Simulation summary

(100) tetragonal Mo₃B₂ surface (P4/mbm, #127), outermost layer Mo, subsurface B
functional: DFT (r2SCAN)
directionally averaged tensile surface stress: 3.8 N/m

(100) monoclinic BiCuMgS₃ surface (P2₁/m, #11), outermost layer S, subsurface Mg
functional: DFT (r2SCAN)
directionally averaged tensile surface stress: -0.1 N/m

(110) tetragonal In₂AsP surface (I4̄2d, #122), outermost layer In₂AsP, subsurface In₂AsP
functional: r2SCAN+rVV10
directionally averaged tensile surface stress: 0.5 N/m

(001) tetragonal YbGa₂Al₂ surface (I4/mmm, #139), outermost layer a half-occupied layer of Al, subsurface Ga
functional: DFT (r2SCAN)
directionally averaged tensile surface stress: 0.7 N/m

orthorhombic lanthanum monogermanide (LaGe) (Cmcm, #63), (021) surface plane, outermost layer La, subsurface Ge
functional: DFT (r2SCAN)
directionally averaged tensile surface stress: 1.8 N/m

(001) orthorhombic NaAuIn₂ surface (Cmcm, #63), outermost layer a half-occupied layer of NaAu, subsurface In
functional: DFT (r2SCAN)
directionally averaged tensile surface stress: 0.5 N/m

MnPd2As (Fm-3m), (110) surface, ending in MnPd2As over MnPd2As
functional: DFT (r2SCAN)
directionally averaged tensile surface stress: 2.6 N/m

HgAs2 (C2/m), (001) surface, ending in As over Hg
functional: r2SCAN+rVV10
directionally averaged tensile surface stress: 0.1 N/m

orthorhombic strontium bromide (SrBr₂) (Pnma, #62), (100) surface plane, outermost layer Br, subsurface Br and Sr
functional: r2SCAN+rVV10
directionally averaged tensile surface stress: 0.3 N/m

NaLuP2S6 (P-1), (101) surface, ending in S over S and S
functional: DFT (r2SCAN)
directionally averaged tensile surface stress: 0.3 N/m

(112̄0) trigonal CaCo₂F₆ surface (P3̄1m, #162), outermost layer 2 F, subsurface F
functional: r2SCAN+U
directionally averaged tensile surface stress: 0.6 N/m

Tl2Te3 (C2/c), (10-1) surface, ending in Te over Tl
functional: r2SCAN+rVV10
directionally averaged tensile surface stress: 0.1 N/m

Pb2MgWO6 (Fm-3m), (110) surface, ending in 2 O over Pb2MgWO2
functional: DFT (r2SCAN)
directionally averaged tensile surface stress: 0.4 N/m

(110) cubic TmRh₃C surface (Pm3̄m, #221), outermost layer a half-occupied layer of Rh, subsurface TmRhC
functional: DFT (r2SCAN)
directionally averaged tensile surface stress: 2.1 N/m

orthorhombic magnesium diselenite (MgSe₂O₅) (Pbcn, #60), (001) surface plane, outermost layer Se, subsurface O
functional: DFT (r2SCAN)
directionally averaged tensile surface stress: 0.5 N/m

UFeGa5 (P4/mmm), (001) surface, ending in half a plane of Fe over 2 Ga
functional: DFT (r2SCAN)
directionally averaged tensile surface stress: 0.2 N/m